## FeGaIrMn (space group F$\bar{4}$3m)
HSE12s results
density of states within about 0.2 eV of the Fermi level: 0.450 states/eV per atom
spin polarisation near the Fermi level: -44.60 %
largest spin moment on one atom: 4.389 μB

## L12 Pt3Sn (space group Pm-3m), +1% uniaxial strain along [111]
HSE12s results
density of states within about 0.2 eV of the Fermi level: 0.227 states/eV per atom
mean Fermi velocity: 3.964 10⁵ m/s
energy relative to the unstrained cell: 1.230 meV/atom
uniaxial stress, positive in tension: 2.435 GPa

## UAsTe (space group P4/nmm)
N12 results
density of states within about 0.2 eV of the Fermi level: 1.881 states/eV per atom
spin polarisation near the Fermi level: 87.28 %
largest spin moment on one atom: 2.286 μB
experiment: UAsTe (I4/mmm): ordered moment 1.29 μB (for U, neutron diffraction)

## Cu$_{3}$NiRu$_{5}$ (space group Imm2)
DFT-PBEsol results
density of states within about 0.2 eV of the Fermi level: 0.945 states/eV per atom

## Co$_{4}$MnNi (space group P2/m), lattice fixed to that of MnCo$_{4}$Pd
DFT-r2SCAN results
density of states within about 0.2 eV of the Fermi level: 0.666 states/eV per atom
spin polarisation near the Fermi level: -57.86 %
largest spin moment on one atom: 3.711 μB

## Au$_{4}$PdY (space group R3m)
SG4 results
density of states within about 0.2 eV of the Fermi level: 0.476 states/eV per atom

## Ag$_{3}$Pt (space group Pm$\bar{3}$m)
WC results
remark: doubtful
density of states within about 0.2 eV of the Fermi level: 0.296 states/eV per atom

## AlMn$_{3}$Nb$_{2}$ (space group Cmmm)
DFT-r2SCAN results
density of states within about 0.2 eV of the Fermi level: 0.790 states/eV per atom
spin polarisation near the Fermi level: -14.76 %
largest spin moment on one atom: 3.057 μB

## Sc3O (space group P6322), +0.5% biaxial strain in the (0001) plane
WC results
density of states within about 0.2 eV of the Fermi level: 1.433 states/eV per atom

## NiTa$_{7}$ (space group Im$\bar{3}$m)
DFT-HSE06 results
density of states within about 0.2 eV of the Fermi level: 0.889 states/eV per atom

## AlB$_{2}$ (aluminum diboride) (space group P6/mmm), +3% [11$\bar{2}$0] uniaxial strain, lateral dimensions fixed
HSE12s results
density of states within about 0.2 eV of the Fermi level: 0.106 states/eV per atom
energy relative to the unstrained cell: 13.99 meV/atom
uniaxial stress, positive in tension: 17.45 GPa

## Ir$_{3}$Mo (space group P6$_{3}$/mmc), -1.5% strain applied along the [1$\bar{1}$00] axis
r2SCAN-L results
density of states within about 0.2 eV of the Fermi level: 0.639 states/eV per atom
energy relative to the unstrained cell: 5.683 meV/atom
uniaxial stress, positive in tension: -7.833 GPa

## La2Co2CSi2 (space group C2/m)
DFT (LDA) results
density of states within about 0.2 eV of the Fermi level: 0.705 states/eV per atom

## Ag$_{2}$Co$_{2}$Ir$_{3}$ (space group Cm), (001) biaxial strain, ε = -1.6%
DFT-r2SCAN results
density of states within about 0.2 eV of the Fermi level: 0.719 states/eV per atom
spin polarisation near the Fermi level: -35.80 %
largest spin moment on one atom: 2.098 μB

## As$_{2}$La$_{2}$Pd (space group P6$_{3}$/mmc), (0001) biaxial strain, ε = +1%
DFT-HSE06 results
density of states within about 0.2 eV of the Fermi level: 0.103 states/eV per atom

## B2 MnNi (space group Pm$\bar{3}$m), +2% strain applied along the [001] axis
v2-sregTM results
density of states within about 0.2 eV of the Fermi level: 0.700 states/eV per atom
mean Fermi velocity: 3.315 10⁵ m/s
spin polarisation near the Fermi level: -60.35 %
largest spin moment on one atom: 3.539 μB

## Lu4AsTe3 (space group Cmmm), at 1.5 GPa
HSE12s results
density of states within about 0.2 eV of the Fermi level: 0.339 states/eV per atom

## rutile molybdenum dioxide, (110) biaxial strain, ε = -0.75%
DFT-r2SCAN results
density of states within about 0.2 eV of the Fermi level: 0.208 states/eV per atom
spin polarisation near the Fermi level: 100 %
largest spin moment on one atom: 1.376 μB
energy relative to the unstrained cell: 2.586 meV/atom
mean in-plane stress, positive in tension: -4.902 GPa

## As$_{3}$BIn$_{2}$ (space group I4/mmm)
DFT-HSE06 results
remark: doubtful
density of states within about 0.2 eV of the Fermi level: 0.394 states/eV per atom

## PdRuSi$_{3}$V (space group Pmm2)
rev-vdW-DF2 results
density of states within about 0.2 eV of the Fermi level: 0.483 states/eV per atom

## GaIr$_{2}$Ti (space group Fm$\bar{3}$m)
TM results
density of states within about 0.2 eV of the Fermi level: 1.281 states/eV per atom
mean Fermi velocity: 1.866 10⁵ m/s

## Au$_{8}$Rh (space group I4/mmm)
r2SCAN+rVV10 results
density of states within about 0.2 eV of the Fermi level: 0.478 states/eV per atom

## Sc2AsSb (space group R-3m)
HSE03 results
density of states within about 0.2 eV of the Fermi level: 0.133 states/eV per atom

## FeN$_{5}$Nb$_{3}$Zr (space group Imm2)
PBEsol+SOC results
density of states within about 0.2 eV of the Fermi level: 0.381 states/eV per atom
largest spin moment on one atom: 2.539 μB
largest orbital moment on one atom, in size: 0.045 μB

## Cr2B (space group I4/mcm)
WC results
density of states within about 0.2 eV of the Fermi level: 0.877 states/eV per atom

## Ca$_{2}$In$_{2}$Zn (space group C2/m)
r2SCAN+SOC results
density of states within about 0.2 eV of the Fermi level: 0.523 states/eV per atom

## ZrSi (zirconium monosilicide) (space group Cmmm), lattice fixed to that of NbSi
optB88-vdW results
density of states within about 0.2 eV of the Fermi level: 0.489 states/eV per atom
mean Fermi velocity: 4.692 10⁵ m/s

## CdPb$_{2}$SSe$_{2}$ (space group I4mm), (001) biaxial strain, ε = +0.8%
DFT (LDA) results
density of states within about 0.2 eV of the Fermi level: 0.086 states/eV per atom

## ordered LaCuAl$_{0.5}$In$_{0.5}$Ga$_{2}$ (space group Pmm2), (100) biaxial strain, ε = +0.75%
DFT-HSE06 results
density of states within about 0.2 eV of the Fermi level: 0.228 states/eV per atom
energy relative to the unstrained cell: 1.202 meV/atom
mean in-plane stress, positive in tension: 1.296 GPa

## CdCu$_{3}$Mg$_{2}$Y$_{3}$ (space group Amm2), (001) biaxial strain, ε = -0.75%
DFT (LDA) results
density of states within about 0.2 eV of the Fermi level: 0.812 states/eV per atom

## AlCo$_{4}$Ti$_{3}$ (space group P4/mmm)
LDA (VWN) results
density of states within about 0.2 eV of the Fermi level: 1.043 states/eV per atom
spin polarisation near the Fermi level: 8.43 %
largest spin moment on one atom: 0.437 μB

## TiPtAl2 (space group P4/mmm), on the lattice of TiNiAl2
DFT-r2SCAN results
density of states within about 0.2 eV of the Fermi level: 0.306 states/eV per atom
mean Fermi velocity: 4.866 10⁵ m/s